Simulation summary

Compound; Symmetry; System; Method; Remark; Result
bare r-SnO₂(110) (rutile phase); -; "C atom (in CHO2; bonded to H and 2 O) of reacted HCOOH (split into CHO2 (on Sn) and H (on O)), adsorbed at an areal density of 0.78/nm²"; r²SCAN ΔSCF on r²SCAN+rVV10 geometries; "not checked against measurements; other products may be lower; less sure, as electrons probably drifted into a level that the hole pulls down"; "core-level C 1s binding-energy shift (relative to C bonded to H and 2 O in gaseous HCOOH) -0.43 eV; final-state (screening) part of the C 1s shift (relative to C bonded to H and 2 O in gaseous HCOOH) -2.19 eV"
polar orthorhombic Hf₀.₅Zr₀.₅O₂(111) thin film (space group Pca2_1) with iridium (111) top and bottom electrodes shorted together; -; 6 cation planes thick, ordered alloy, fcc Ir strained to fit the film, abrupt single-domain model, polarization counted from cubic fluorite, with 1/2 N added for each outermost cation at its top interface, at the top electrode; LDA on r²SCAN+rVV10 geometries; "the same calculation in r2SCAN+rVV10 missed its lab check; includes any change in the interface's bonding"; change in the electron barrier on polarization switching (pointing away from the electrode minus toward it) 0.47 eV
Si₅₂N₅₆H₁₆ supercell representing Si-rich amorphous SiN:H with 13 at% H; -; reaction Si-H + HCl → Si-Cl + H2 of one molecule with one Si-H bond, at one 1.49 Å bond picked as typical, with the attacked Si bonded to 1 H, 1 N and 2 Si, and the leaving H to 1 Si, with the molecule beside it, before it reacts; r²SCAN+rVV10; the glass is a bond-switching model; "Bader charge of the attacked Si 1.50 e; Bader charge of the leaving H -0.65 e; Bader charge of the molecule's Cl -0.39 e; Bader charge of the transferred H 0.36 e"
fluorinated In₂O₃(111) surface of the bixbyite phase at a F coverage of 3.4 nm⁻²; -; ligand transfer F* + SOCl2 → Cl* + SOFCl, which hands Cl to a top In atom (originally bonded to 3 O and 3 F), 1.78 nm² supercell; rev-vdW-DF2//r²SCAN+rVV10; "r2SCAN+rVV10 missed its lab check on barriers; a higher saddle may lie on the way; the barrier may be largely the molecule's release from another site; the reagent may bind far more strongly at the surface's O"; activation barrier (from the adsorbed state) 1.23 eV
one Sb adatom at the A step of Al(111), the step with a square microfacet; -; -; transition-state theory on PBEsol with r²SCAN+rVV10's prefactor; the same calculation in r2SCAN+rVV10 missed its lab check on barriers; "rate per path of hopping along the step's foot (25 °C) 1.9e+06 s⁻¹; rate per path of hopping along the step's foot (100 °C) 3e+07 s⁻¹; rate per path of hopping along the step's foot (250 °C) 7.3e+08 s⁻¹; rate per path of hopping along the step's foot (400 °C) 4.2e+09 s⁻¹"
HfO₂; Pca2₁; Y substitutional on Hf adjacent to an O vacancy, charge +2, spin 1/2, on the O site with 3 Hf at a mean 2.10 Å, about C1 symmetry, nucleus: Hf with 7 O at 2.05 to 2.21 Å, 2.13 Å from the atom with the most spin; r²SCAN on HSE06 geometries; the electron may be partly the host's own; net spin on the atom (in its Voronoi cell) -0.017 electrons
the reaction CH3N(C)CH2CH(CH3)O* + O* → CH3N(C)CH2C(CH3)O* + OH* on Ni(111); -; -; optB88-vdW//rev-vdW-DF2; not checked against measurements; reaction energy (each species adsorbed separately) 0.60 eV
cleavage of Hf-O in Hf(OH)₃-OAl(OH)₂(H₂O) (cluster model for doped/mixed HfO₂) by HCl, in water; -; microsolvated by 3 additional H2O, c(preassociated etchant) = 1 mol/L, direct path without an adduct; ωB97M-V/C-PCM//B3LYP-D4; "this method missed its lab check; includes the metal's uptake of water; the metal may hold too few waters; forms with a further bridge, which can be much lower, were left out"; "Gibbs energy of the reactant complex relative to the separated reactants (25 °C) -130.8 kJ/mol; Gibbs energy of the transition state relative to the separated reactants (Hf-Cl forms and Hf-O breaks, 25 °C) -92.7 kJ/mol; Gibbs energy of the product complex relative to the separated reactants (25 °C) -131.4 kJ/mol"